First-principles data

K4CrO4 [P-1] was studied in r2SCAN+U, where its site-projected magnetic moment of Cr equals 1.52 μB.

Within r²SCAN, BaLaPd₄In₂ [P6̄m2] is found to have a Ba-site Vzz of -13.5 ×10²¹ V/m², an asymmetry parameter of the electric field gradient at Ba of 0.00, an abs(CQ) for Ba of 76.8 MHz, a highest Ba NQR frequency of 38.4 MHz, a La-site Vzz of -5.78 ×10²¹ V/m² and an asymmetry parameter of the electric field gradient at La of 0.00.

Ba₃Bi [P2₁/m] was studied in r2SCAN+rVV10, where its μ0M equals 0.046 T and its spin polarization at the Fermi level equals -34 %.

Within r²SCAN, Hf₃Co₂Ga₄ [P6̄] is found to have a Hf 5d partial density of states at the Fermi level per eV per Hf atom of 0.40, a Co 3d partial density of states at the Fermi level per eV per Co atom of 0.49, a Ga 4s partial density of states at the Fermi level per eV per Ga atom of 0.010 and a Ga 4p partial density of states at the Fermi level per eV per Ga atom of 0.20.

C₁₅H₁₉NO₂S [P1̄] was studied in r2SCAN+rVV10, where its formation energy per atom equals -0.1 eV/atom.

FeNiRhCu [F4̄3m] was studied in r²SCAN, where its Fe 3d orbital occupancy per atom equals 6.5, its occupied Fe 3d band center relative to the Fermi level equals -3.40 eV, its Ni 3d orbital occupancy per atom equals 8.8, its occupied Ni 3d band center relative to the Fermi level equals -1.99 eV, its Rh 4d orbital occupancy per atom equals 8.5 and its occupied Rh 4d band center relative to the Fermi level equals -2.74 eV.

Within HSE, TeSO4 [Ima2] is found to have a calculated band gap Eg of 4.3 eV.

Pt₆In₂B [Fm3̄m] was studied in r²SCAN, where its unscreened free-carrier plasma energy ħω_p equals 3.59 eV, its lowest plasmon energy equals 21.60 eV, its localized surface plasmon resonance quality factor −ε1/ε2 at 633 nm equals 0.32, its opaque-surface solar absorptance α_sol equals 41 %, its T_lum (film thickness 10 nm) equals 19 % and its average interband contribution to Im(ε) in the 800–2500 nm range equals 24.

Within r²SCAN, AgCr₅S₈ [P2₁/m] is found to have an elastic modulus c46 of 0.2 GPa.

Within r²SCAN, KB3N2H12 [Cmcm] is found to have a formation energy relative to the convex hull of 67 meV atom⁻¹, a cohesive energy (E_coh) of 3.56 eV/atom and a density of 1.03 g/cc.

Within r2SCAN+U, CuCo₂Fe₃(PO₄)₆ [P1] is found to have a dNN(P–O) of 1.51 Å, a dNN(Fe–O) of 1.90 Å, a dNN(Cu–O) of 1.91 Å and a dNN(Co–O) of 2.04 Å.

Within r2SCAN + spin-orbit coupling, CsRbPb₂F₆ [Amm2] is found to have a spin-orbit-induced spin splitting in the valence band of 46 meV, a valence-band spin-splitting strength αv of 0.43 eV Å, a spin splitting ΔCB of 230 meV and a spin-splitting parameter α of the conduction band of 1.3 eV Å.

TlF₃ [Pnma] was studied in r²SCAN, where its bulk modulus divided by modulus of rigidity equals 2.12, its speed of longitudinal sound waves equals 3.72 km s⁻¹, its transverse speed of sound equals 2.00 km s⁻¹, its mean sound speed equals 2.23 km s⁻¹, its ΘD equals 286 K and its minimum lattice thermal conductivity equals 0.80 W m-1 K-1.

The 193Ir Mössbauer spectrum of AgBi2IrO6 [R3] was studied in r²SCAN, where its isomer shift at Ir nuclei with respect to a metallic Ir absorber equals -0.75 mm/s.

TiPdPt₂ [P4/mmm] was studied in r²SCAN, where its Ti 3d partial density of states at the Fermi level per eV per Ti atom equals 0.55, its Pd 4d partial density of states at the Fermi level per eV per Pd atom equals 0.063 and its Pt 5d partial density of states at the Fermi level per eV per Pt atom equals 0.072.

C₁₄H₁₂CoN₄ [C2/c] was studied in r2SCAN+rVV10, where its dE_g/dP equals 1.3 meV/GPa, its calculated dE_g/d ln V equals -0.01 eV, its calculated V(∂Eg^dir/∂V) equals -0.04 eV, its logarithmic derivative of the magnetic moment with respect to volume equals -0.03 and its bulk modulus equals 5.0 GPa.

La4NiIr [C2/m] was studied in r²SCAN, where its μ0M equals 0.044 T and its spin polarization at the Fermi level equals 1 %.

Sr2IrGa2 [C2/m] was studied in r²SCAN, where its dNN(Ir–Ga) equals 2.50 Å and its dNN(Sr–Ga) equals 3.19 Å.

Within r²SCAN, Au₆ZnIn [P4/mmm] is found to have a Zn-site Vzz of -0.17 ×10²¹ V/m², an asymmetry parameter of the electric field gradient at Zn of 0.00, an abs(CQ) for Zn of 0.502 MHz, a highest Zn NQR frequency of 0.151 MHz, an In-site Vzz of 1.12 ×10²¹ V/m² and an asymmetry parameter of the electric field gradient at In of 0.00.

Am₂TiO₄ [I4/mmm] was studied in HSE, where its magnitude of the largest Am magnetic moment within atomic spheres equals 6.00 μB and its magnitude of the largest Ti magnetic moment within atomic spheres equals 0.21 μB.

Sr₆Te₃SeS₂ [C2/m] was studied in r2SCAN+rVV10, where its Te 5s orbital occupancy per atom equals 1.8, its centroid of the occupied Te 5s PDOS (E_VBM = 0) equals -9.69 eV, its Te 5p orbital occupancy per atom equals 5.4, its centroid of the occupied Te 5p PDOS (E_VBM = 0) equals -1.24 eV, its Se 4p orbital occupancy per atom equals 5.4 and its centroid of the occupied Se 4p PDOS (E_VBM = 0) equals -1.82 eV.

Within r2SCAN+U, CuPtTaO6 [P42nm] is found to have a Cu 3d partial density of states at the Fermi level per eV per Cu atom of 0.36, a Pt 5d partial density of states at the Fermi level per eV per Pt atom of 0.57, a Ta 5d partial density of states at the Fermi level per eV per Ta atom of 0.041 and an O 2p partial density of states at the Fermi level per eV per O atom of 0.23.

Zr₃Pd₂Al₄ [C2/m] was studied in r²SCAN, where its average Bader volume of Zr equals 15.6 Å³, its average Bader volume of Pd equals 26.8 Å³ and its average Bader volume of Al equals 14.9 Å³.

C₅H₁₀N₁₀O₂ [P1̄] was studied in r2SCAN+rVV10, where its valence-band separation Ev1 − Ev2 equals 0.07 eV.